First-principles data

Si-Cl bond breaking in SiCl2(OH)-Cl (etchant: HF, solvent: water) (with 3 extra explicit water molecules and 1 M etchant, via an associative route) was studied in ωB97M-V/C-PCM//B3LYP-D4 (remark: this method missed its lab check), where its G_rel of the reactant complex (RC) at 25 °C, with the infinitely separated reactants set to zero equals 16.3 kJ mol⁻¹, its free energy of activation from the separated reactants to the first transition state at 25 °C (Si–F bond formation with 2 hydrogen transfers) equals 49.7 kJ mol⁻¹, its ΔG of the adduct intermediate with respect to the separate reactants at 25 °C equals 7.2 kJ mol⁻¹, its ΔG of TS2 vs. separated reactants (Si–Cl cleavage, 25 °C) equals 9.9 kJ mol⁻¹ and its Gibbs energy ΔG of the post-reactive complex relative to the reactants at infinite separation (25 °C) equals -21.7 kJ mol⁻¹.

Within transition-state theory on rev-vdW-DF2//r2SCAN+rVV10, the reaction Ru(tmm)(CO)3 → Ru(tmm)(CO)2* + CO (Ru(tmm)(CO)3 = tricarbonyl(trimethylenemethane)ruthenium) at a full inhibitor layer of ethanol (bound by EtOH + OH* → C2H5O* + H2O; 4.7 per nm²), less one molecule per cell, on amorphous Ta2O5 film surface with an areal OH density of 4.7/nm² (1.27 nm² periodic slab, gas held at 10 Pa) (remark: not checked against measurements; a higher saddle may lie on the way; from a constrained structure, not a true saddle; one patch of a glass that a learned potential made; the constraint may raise the top; the slab has a lower form; with estimated vibrations) is found to have a log10 of the net rate per site in s⁻¹ at 150 °C, ignoring competing reactions of -37.3, a log10 of the net rate per site in s⁻¹ at 250 °C, ignoring competing reactions of -30.4 and a log10 of the net rate per site in s⁻¹ at 350 °C, ignoring competing reactions of -25.6.

Within ωB97M-V//r2SCAN+rVV10 with a CCSD(T) cluster correction, the reaction Si-H* + Si2H6 → Si-SiH2(SiH3)* + H2 on hydrogen-terminated silicon (110) surface with one H atom on each topmost Si (1.25 nm² periodic slab model) (remark: not checked against measurements) is found to have a final-state energy with products adsorbed, relative to reactants at infinite separation of -0.27 eV, a reaction energy between isolated reactants and isolated products of -0.21 eV and a gaseous product desorption energy of 0.06 eV.

Within r2SCAN+rVV10, the reaction aniline → C6H6N* + H* (by C-H scission, on the surface's metal atoms) on bare tetragonal W2N(001), of the β-Mo2N type (1.46 nm² periodic slab model) (remark: the slab has a lower form) is found to have a Bader charge of the reacting W atom at the transition state of 1.19 e, a Bader charge of the reacting C atom at the transition state of -0.36 e and a Bader charge of the reacting H atom at the transition state of -0.20 e.

An Al atom (bonded to 1 H at 1.62 Å and 3 O at 1.73 to 1.82 Å; bonded to the added H; 4.6 Å into the amorphous Al2O3 from the interface) at interstitial H (charge -1; 5.4 Å into the amorphous Al2O3 from the interface) in a stack of amorphous SiO2 capped with amorphous Al2O3 was studied in PBEsol ΔSCF on HSE06 geometries (remark: atoms' shifts narrowly missed their lab check; one small model of the interface; includes a wider rearrangement of the stack; atoms move off their sites; the frozen core made Al's shifts 12% off in test molecules), where its Al 2p BE shift vs. the same atom without the defect equals -1.18 eV, its Al 2p chemical shift due to initial-state effects, relative to the same atom in the defect-free system equals -1.03 eV and its final-state (screening) contribution to the Al 2p binding energy shift relative to the same atom in the defect-free structure equals -0.15 eV.

Within rev-vdW-DF2, Al(CH3CH(CH2)CH3)3Cl adsorbed on Al-terminated RuAl(100) (remark: this method missed its lab check) is found to have a formation energy relative to Al(s), CH4(g), HCl(g) and H2(g) of 4.27 eV.

A surface O atom (bonded to 2 Si; 2.3 Å below the surface's top heavy atom; one of 8 alike) of Cl-covered α-cristobalite SiO2(101) (Cl coverage = 4.9 nm⁻²) was studied in r2SCAN on r2SCAN+rVV10 geometries, where its Bader charge on O in the ground state equals -1.62 e and its atoms-in-molecules (AIM) charge on O with the core vacancy present and its charge counted equals -0.90 e.

Within r2SCAN+rVV10, the reaction P-O + H2 → P-H + H-O of one molecule with one P-O bond in B/P co-doped amorphous silica (3 B and 2 P per 14 Si, Si28B6P4O75 supercell) (at one 1.56 Å bond picked as typical, with the attacked P bonded to 4 O, and the leaving O to 1 P and 1 Si at an angle of 143° to the bond, before the molecule comes) (remark: the glass is a bond-switching model) is found to have a Bader charge on the attacked P atom of 3.77 e and a net Bader charge on the departing O of -1.62 e.

Within r2SCAN+rVV10, one NO molecule in hydrogen-free silicon oxycarbide glass with 9 atomic percent carbon (simulated as Si42C10O64) (at one cell's bottleneck, in a ring of 6 Si, 1 C and 5 O atoms, centred 1.6 Å from the nearest atom of the undisturbed glass, closest contact O to O 2.27 Å, at the transition state) (remark: the glass is a bond-switching model; the search can miss sites where the gas takes an electron or reacts) is found to have a maximum guest harmonic frequency in the frozen-host approximation of 1930 1/cm, a 2nd highest harmonic frequency of the guest (host atoms fixed) of 400 1/cm, a 3rd highest guest harmonic frequency in the frozen-host approximation of 310 1/cm, a 4th highest harmonic vibrational wavenumber of the guest in the rigid glass of 290 1/cm and a 5th highest harmonic vibrational wavenumber of the guest in the rigid glass of 240 1/cm.

the (101) wall between head-to-tail 90° domains in the polar o-phase (Pca21) of Zr0.75Hf0.25O2 (a twin that exchanges a and c, by the operation (c,-b,a), cations ordered with one Hf in each 12-atom cell) was studied in HSE06 on r2SCAN+rVV10 geometries (remark: not checked against measurements), where its computed band gap E_g (of a single domain, on the supercell's k-mesh) equals 5.58 eV, its computed band gap E_g (with the walls, on the supercell's k-mesh) equals 5.22 eV, its E_VBM − E_VBM(single domain) equals 0.28 eV, its CBO relative to a single domain equals -0.08 eV and its size of the potential step across the wall equals 0.18 eV.

Within r2SCAN+rVV10 on rescaled rev-vdW-DF2 geometries, Si in place of one Co atom 2.1 Å below the Al/Co-terminated CoAl(110) surface (remark: the same calculation in rev-vdW-DF2 missed its lab check on pure metals; the slab may have a lower magnetic state; metastable, as a structure with a displaced host atom lies lower) is found to have a formation energy of substitutional Si on the Co site, referenced to solid Si and ferromagnetic solid Co of 1.22 eV and an energy of segregation from the corresponding site 4.1 Å deep to this site (negative if favorable) of -1.00 eV.

Rh_i in m-HfO2 (spin state with total moment 1 μB for defect charge 0 and 0 μB for defect charge -1) was studied in HSE06 hybrid DFT (remark: one charge is never the lowest (negative U); one vibration describes it poorly; such values missed their lab check), where its electron–phonon coupling strength (Huang–Rhys factor) in charge state 0, from the geometry of charge state -1 equals 61, its ħΩ (charge 0, 0/-1 configuration coordinate) equals 16 meV, its electron–phonon coupling strength (Huang–Rhys factor) in charge state -1, from the geometry of charge state 0 equals 88 and its ħΩ (charge -1, 0/-1 configuration coordinate) equals 19 meV.

Within r2SCAN meta-GGA, Rb2Au3Tl (space group Pmma) (relaxed using the r2SCAN functional, a the shortest axis and c the longest) is found to have a G/A (ballistic) across (001) of 0.0616 ×10¹⁵ S/m², a G/A (ballistic) across (100) of 0.0936 ×10¹⁵ S/m², a G/A (ballistic) across (010) of 0.0586 ×10¹⁵ S/m², a G/A (ballistic) across (110) of 0.0856 ×10¹⁵ S/m², a G/A (ballistic) across (101) of 0.0871 ×10¹⁵ S/m² and a G/A (ballistic) across (011) of 0.0581 ×10¹⁵ S/m².

the gas-phase reaction GeCl4 → GeCl3 + Cl was studied in a collision-limit estimate on r2SCAN-D4//PBE0-D3(BJ) (remark: not checked against measurements), where its log10 of an upper bound on the high-pressure rate constant in s⁻¹ at 200 °C equals -21.8, its log10 of an upper bound on the high-pressure rate constant in s⁻¹ at 300 °C equals -14.9 and its log10 of an upper bound on the high-pressure rate constant in s⁻¹ at 400 °C equals -10.1.

Within RPBE//rev-vdW-DF2, TiBr4* + H* → TiBr3* + HBr* on the Si-terminated C49-TiSi2(021) surface (lattice parameters a < c < b) (remark: this method puts whole depositions too far uphill; the surface itself rearranges) is found to have a ΔE_rxn (species adsorbed separately) of 0.87 eV.

an isolated Mo adatom on Cu(110) under 3% biaxial compressive strain was studied in r2SCAN+rVV10, where its nearest-neighbour distance to Cu at the saddle point for the most facile hop equals 2.47 Å, its elevation above the unadsorbed surface's outermost atom at the activated state of the easiest hop equals 1.27 Å, its Bader charge at the transition state for the most favourable hop equals 0.40 e and its Hirshfeld spin moment (absolute value) of the diffusing adatom at the top of the lowest hopping barrier equals 3.36 Bohr magnetons.

The reaction HexSH → C6H13S* + H* (by S-H scission; HexSH = hexanethiol) on bare W(110) (1.13 nm² cell, gas at 10 Pa) was studied in transition-state theory on rev-vdW-DF2//r2SCAN+rVV10 (remark: this method missed its lab check on sticking probabilities; an upper limit; no saddle was found), where its log10 of the net rate per site in s⁻¹ at 150 °C, ignoring competing reactions equals 4.4, its log10 of the net rate per site in s⁻¹ at 250 °C, ignoring competing reactions equals 4.3, its log10 of the net rate per site in s⁻¹ at 350 °C, ignoring competing reactions equals 4.3 and its log10 of the net rate per site in s⁻¹ at 450 °C, ignoring competing reactions equals 4.3.

A Zn atom (bonded to 5 O; 3.91 Å from the defect) at interstitial H (charge +1; as a hydroxyl; nearest metals Zn at 2.1 Å, Zn at 2.4 Å, In at 2.6 Å, In at 2.7 Å and Zn at 2.7 Å) in amorphous indium-zinc oxide (1:3 In:Zn) was studied in LAK on r2SCAN geometries (remark: such values missed their lab check; a learned potential made the glass; includes a lasting rearrangement of the glass), where its ⁶⁷Zn NQCC (C_Q) equals -21.5 MHz.

Within ωB97M-V/SMD//B3LYP-D4 with 12 explicit outer waters, the binding of the NO3⁻ anion to [Co(H2O)6]²⁺ yielding [Co(NO3)(H2O)5]⁺ + H2O in water (ligand, in any protonation state: nitrate) (remark: this method missed its lab check; the method's mean absolute error on like measurements is 1.8 log units) is found to have a binding constant expressed as log10 K at 25 °C of 0.6 and a ΔG°_rxn(25 °C) of -3.5 kJ mol⁻¹.

Within optB88-vdW//rev-vdW-DF2, the reaction SiIN(C(CH3)(NCH3))(CH3)* → Me-amd* + SiI* on Ni-terminated δ-Ni2Si(100) (axes b < a < c) (Me-amd: N,N'-dimethylacetamidinate) (remark: the same calculation in rev-vdW-DF2 missed its lab check; an adsorbate has partly split) is found to have an energy barrier for the surface reaction from the adsorbed initial state of 0.71 eV.

[Ti(C5H7O2)(OH)(H2O)3]²⁺ in aqueous solution (octahedral, singlet, ligand bound by 2 carbonyl O; ligand, in any protonation state: acetylacetonate) was studied in ωB97M-V/SMD//B3LYP-D4 with no outer waters, where its lowest Wiberg bond order from Ti to the ligand's carbonyl O equals 0.69, its highest Wiberg bond order from Ti to the ligand's carbonyl O equals 0.70, its Ti-OH bond order (Wiberg) equals 1.26, its lowest Ti–O(H2O) WBI equals 0.35 and its greatest Ti–O_w Wiberg index among the water ligands equals 0.38.

An O atom (bonded to 2 In and 2 Zn at 1.98 to 2.13 Å) in amorphous InGaZnO_x (In/Ga/Zn molar ratio 4/2/3) (defect-free quenched configuration #4) was studied in HSE06 on r2SCAN geometries (remark: such values missed their lab check; a learned potential made the glass), where its oxygen-17 quadrupolar coupling C_Q equals 3.29 MHz.

Within DFT (PBEsol), polar orthorhombic Hf0.5Zr0.5O2 (space group 29) with cation-site Ga at 6.25% and compensating O vacancies on 1.56% of the O sublattice (lattice-matched to the polar phase's (001) plane under 0% biaxial strain, own minimum-energy orientation, cation disorder from a single Hf15Zr15Ga2O63 SQS) (remark: not checked against measurements) is found to have a computed band gap E_g (counting any defect levels) of 3.57 eV.

Within r2SCAN with semicore states, an In atom (bonded to 5 O at 2.06 to 2.18 Å) in amorphous InGaZnO_x (In/Ga/Zn molar ratio 2/2/1) (defect-free quenched configuration #1) (remark: such values missed their lab check, which had only other elements; a learned potential made the glass) is found to have a ¹¹⁵In NQCC (C_Q) of 190 MHz.